* Ga3AlPAs3 [Pmm2]: hybrid DFT (HSE06) (remark: doubtful: it includes the strain energy of another functional's geometry) formation energy from the elements -0.52 eV atom⁻¹
* rhombohedral CdAl4P4Se [No. 160]: r2SCAN+D3(BJ)-ATM harmonic average of the effective mass of holes over crystal directions 0.477 m0
* trigonal Rb6OTe2 [No. 164]: hybrid DFT (HSE06) calculated band gap Eg 2.45 eV
* L12 trinickel silicide: DFT (r2SCAN) density of states within about 0.2 eV of the Fermi energy 0.546 states/eV per atom, mean Fermi velocity ⟨vF⟩ 1.582 10⁵ m/s
* CaAg2La [Fm-3m], on the lattice of CaMg2La: DFT (r2SCAN) electrical resistivity at 300 K 50.4 μΩ cm
* trigonal Cs2LaAgI6 [No. 164]: DFT (r2SCAN) average ε∞ 3.629, static refractive index n(0) averaged over directions 1.905, ne − no 0.048
* orthorhombic Mg4Bi6O13 [No. 38]: MACE-MPA-0 (machine-learned potential) average volume per atom 15.8 A^3/atom
* monoclinic InGa3Al2As6 [No. 8]: DFT (r2SCAN) calculated band gap Eg 0.99 eV
* orthorhombic Ga4P3Sb [No. 38]: hybrid DFT (HSE06) calculated smallest valence-to-conduction band gap at the same k-point 0.830 eV
* Pt2Cu5Ni [I4/mmm], +1% biaxial strain in the (100) plane: EAM (force field) (remark: without LO-TO splitting) highest optical phonon frequency at Γ 281 cm⁻¹
* rhombohedral Sr2SeTe [No. 166]: DFT-PBEsol single-crystal elastic constant C33 63.81 GPa, single-crystal elastic constant C44 33.58 GPa, Poisson's ratio (Hill) 0.241, longitudinal sound speed in the polycrystalline material 3.904 km/s, transverse acoustic velocity vT in polycrystalline form 2.282 km/s, θD^el 235.1 K
* tetragonal CaCo2Si2 [No. 139], uniaxial strain ε = +2% along [110]: DFT (r2SCAN) density of states within about 0.2 eV of the Fermi energy 0.386 states/eV per atom, strain energy 4.469 meV/atom, tension-positive uniaxial stress 4.758 GPa
* Ti2TaNbN4 [P3m1]: DFT (r2SCAN) density of states within about 0.2 eV of the Fermi energy 0.362 states/eV per atom
* cubic Ba3MgTe4 [No. 221]: hybrid DFT (HSE06) calculated band gap Eg 0.37 eV
* Al2S2IBr [Cm]: r2SCAN+D3(BJ) (remark: doubtful) harmonic average of the effective mass of holes over crystal directions 0.742 m0
* monoclinic SrCaCdTeO6 [No. 8]: HLE16 conduction-band effective mass 0.50 m0
* tetragonal Ti3RuCu4 [No. 123]: DFT-PBEsol compression modulus 177 GPa
* NaSrGaF6 [P312]: DFT (r2SCAN) conduction-band effective mass 0.56 m0
* rhombohedral dimolybdenum trioxide (Mo2O3) [No. 167]: DFT (r2SCAN) length of lattice vector a 4.642 Å, c-axis lattice parameter 16.80 Å, density ρ 7.625 g cm⁻³, nearest-neighbor distance averaged over all atoms 2.049 Å, shortest O–neighbor distance in the first coordination shell 2.049 Å, d_max from O to its first coordination shell 2.126 Å
* Sr2Au2CoO2S2 [I4/mmm]: PBEsol+SOC magnetic moment 0.24 μB per atom
* ScAl5N6 [P3m1], +3% biaxial strain in the (0001) plane, other dimensions held: DFT (r2SCAN) strain energy 27.58 meV/atom, average in-plane stress (σxx + σyy)/2 (tensile > 0) 12.78 GPa
* tetragonal Si5GeSn4 [No. 119], at 4 GPa: DFT (r2SCAN) (remark: without LO-TO splitting) highest optical phonon frequency at Γ 388 cm⁻¹
* monoclinic WMo2S2Se4 [No. 8], +2.4% [010] uniaxial strain, lateral dimensions fixed: GFN1-xTB (tight binding) strain energy 4.893 meV/atom, tension-positive uniaxial stress 3.396 GPa
* TiSnPt3Se10 [P3m1], at 1.5 GPa: r2SCAN+D3(BJ) wavenumber of the lowest-lying optical phonon at the Brillouin zone centre (negative if imaginary) 20.43 cm⁻¹
* cubic LiHfIrSn [No. 216]: r2SCAN+D3(BJ) (remark: without LO-TO splitting) highest optical phonon frequency at Γ 388 cm⁻¹
* Ta2NbIn [P4/mmm], on the lattice of Zr2NbIn: DFT-PBEsol density of states within about 0.2 eV of the Fermi energy 0.568 states/eV per atom, direction-averaged Drude plasma frequency 3.534 eV, Drude ħω_p (ab-plane component) 3.962 eV, orientationally averaged ρλ figure of merit 17.12 10⁻¹⁶ Ω m², bulk resistivity × MFP, basal plane 13.71 10⁻¹⁶ Ω m²
* TaZrSi [Fmmm]: HISS average volume per atom 17.2 A^3/atom
* tetragonal CaIr2SiGe [No. 107]: hybrid DFT (HSE06) (remark: without LO-TO splitting) highest optical phonon frequency at Γ 410 cm⁻¹
* trigonal MgHg2O3 [No. 164]: DFT-PBEsol calculated band gap Eg 0.00 eV
* tetragonal zinc titanium nitride (ZnTiN2) [No. 122], +3.38% [001]/[100] shear strain: DFT-PBEsol calculated band gap Eg 1.63 eV
* trigonal Re3Se4Te2 [No. 164]: rVV10 magnetic moment 0.32 μB per atom
* SnGe7Si4 [P1]: DFT (r2SCAN) length of lattice vector a 6.936 Å, b lattice parameter 6.937 Å, c-axis lattice parameter 6.937 Å, density ρ 4.506 g cm⁻³, nearest-neighbor distance averaged over all atoms 2.413 Å, shortest Sn–neighbor distance in the first coordination shell 2.569 Å